HfGe2 [C2/c]
functional: r²SCAN
a: 3.786 angstrom
unit-cell edge length b: 15.04 angstrom
c lattice constant: 3.747 angstrom

barium thiosilicate [Ama2], neutral Ba vacancy (6-fold site), supercell of 28 atoms
functional: GGA-PBEsol
theoretical largest spacing between adjacent energy levels near the Fermi level: 3.001 eV
theoretical HOMO-LUMO gap: 0.000 eV

YHBrI, neutral Y vacancy in a sheet, 36-atom cell
functional: vdW-DF2
net magnetic moment of the simulation cell (spin only): 3 μ_B

SiAsS [P-1], nanosheet, 4-layer
functional: rev-vdW-DF2
theoretical minimum direct band gap: 1.755 eV

iron disilicide [P4/mmm]
functional: optB88-vdW
density of states within about 0.2 eV of the Fermi energy: 0.412 states/eV per atom
average Fermi velocity: 2.322 10⁵ m/s

Mg<sub>2</sub>HgZnS<sub>4</sub> [P3m1]
functional: GGA-PBEsol
bulk modulus K: 62 GPa

NbNiSn [F-43m]
functional: DFT-LDA
density of states within about 0.2 eV of the Fermi energy: 1.236 states/eV per atom
average Fermi velocity: 2.335 10⁵ m/s

K4AuCuAsP [Cm]
functional: r²SCAN
bulk modulus K: 25 GPa

Sc<sub>2</sub>CoGa [Fm-3m], neutral Sc on the Ga site, supercell of 32 atoms
functional: r2SCAN+rVV10
remark: not the ground state; doubtful: the average over energy may be far from the value at the Fermi level itself, and can even change the other way
density of states within about 0.4 eV of the Fermi energy: 0.573 states/eV per atom

HfTi<sub>9</sub>Ge<sub>6</sub> [P312], As dopant on a Ge site, 1-in-12 replacement
functional: HSE
substitution energy E<sub>sub</sub>: -0.70 eV

tin(II) bromide [P-3m1]
functional: rev-vdW-DF2
volume per atom: 34.1 Å³/atom

Al<sub>2</sub>PBi [I-42d], Te dopant on a P site, 1-in-8 replacement
functional: DFT-LDA
substitution energy E<sub>sub</sub>: 1.15 eV

Cr<sub>2</sub>Al [P-3m1], (10-10) face, 3.5 Å thick film
functional: HSE
remark: doubtful: it includes the strain energy of another functional's geometry
surface energy: 3.05 J/m2

OsSbTe [P21/c], Ru substituting for Os, 1 in 16
functional: PET-MAD-S 1.6 (machine-learned potential)
substitution energy E<sub>sub</sub>: -0.71 eV

CuAg3 [P63/mmc]
functional: r²SCAN
enthalpy of formation: 0.09 eV/atom

Li<sub>2</sub>NbF<sub>6</sub> [P-31m], (10-11) face, 12.5 Å thick film
functional: SOGGA
E<sub>vac</sub> − E<sub>F</sub>: 3.78 eV

wurtzite aluminum nitride, Ir dopant on an Al site, 1-in-24 replacement
functional: r2SCAN-L
remark: doubtful: differences from other cells or methods may come from unequal k-meshes, smearings or other settings
highest spin moment of any atom: 1.144 μ_B

SC16 gallium arsenide, (001) face, 10.4 Å thick film
functional: WC
EA: 4.13 eV
lab value: GaAs (F-43m): electron affinity = 4.07 eV (p-type)

LiLa<sub>2</sub>FeO<sub>6</sub> [R-3], Pt dopant on a Fe site, 1-in-4 replacement
functional: r2SCAN0
remark: not the ground state
theoretical HOMO-LUMO gap: 2.111 eV
net magnetic moment of the simulation cell (spin only): 10 μ_B
highest spin moment of any atom: 2.854 μ_B

Y<sub>2</sub>PdAg [P4/mmm], (110) face, 9.9 Å thick film
functional: HISS
remark: doubtful
density of states within about 0.2 eV of the Fermi energy: 0.526 states/eV per atom

IrNi<sub>5</sub>Zn<sub>4</sub> [P4/mmm], (101) face, 5.2 Å thick film
functional: r²SCAN
remark: doubtful: the cells may differ in a second way, such as a distortion that only some of them made, so their differences needn't come from the stated change
E<sub>vac</sub> − E<sub>F</sub>: 4.54 eV

HfTiCu [I4mm], (110) face, 10.7 Å thick film
functional: AM05
E<sub>vac</sub> − E<sub>F</sub>: 3.32 eV

Ti<sub>3</sub>TaSn<sub>2</sub> [P-3m1], (10-10) face, 4.0 Å thick film
functional: r²SCAN
⟨d<sub>NN</sub>⟩: 2.790 angstrom
geometric slab thickness excluding atomic radii: 3.066 angstrom
shortest interatomic distance: 2.756 angstrom

In<sub>3</sub>Ga<sub>5</sub>Se<sub>4</sub>S<sub>4</sub> [P3m1]
functional: vdW-DF-C09
theoretical largest spacing between adjacent energy levels near the Fermi level: 0.796 eV
theoretical HOMO-LUMO gap: 0.796 eV

In<sub>6</sub>P<sub>4</sub>AsSb [C2], neutral P vacancy (site 1 of 4), supercell of 36 atoms
functional: HSE
theoretical largest spacing between adjacent energy levels near the Fermi level: 0.352 eV
theoretical HOMO-LUMO gap: 0.000 eV

Ba<sub>4</sub>Cd<sub>2</sub>AsP<sub>3</sub> [Cm]
functional: GGA-PBEsol
electron band mass: 0.46 m₀

NiAs-type AlAs [P63/mmc], Se substituting for Al, 1 in 18
functional: GGA-PBEsol
remark: doubtful
substitution energy E<sub>sub</sub>: 1.56 eV

Cu3Au-type TiIr<sub>3</sub>, Lu dopant on a Ti site, 1-in-8 replacement
functional: r²SCAN
density of states within about 0.4 eV of the Fermi energy: 0.754 states/eV per atom

A15 V<sub>3</sub>Pd [Pm-3n], Ag dopant on a Pd site, 1-in-8 replacement
functional: v2-sregTM
density of states within about 0.4 eV of the Fermi energy: 1.328 states/eV per atom

Ti<sub>2</sub>AlC MAX phase
functional: rev-vdW-DF2
density of states within about 0.4 eV of the Fermi energy: 0.407 states/eV per atom

Sc4PSe2S [P2/m], neutral Se vacancy (site 2 of 2), 32-atom cell
functional: r²SCAN
avg. 1NN radial relaxation around the defect (+ outward, − inward): -0.005 angstrom
largest displacement of a host atom: 0.038 angstrom

Cr<sub>5</sub>Fe<sub>3</sub> [Cmmm]
functional: EV93
magnetic moment: 0.81 μ_B/atom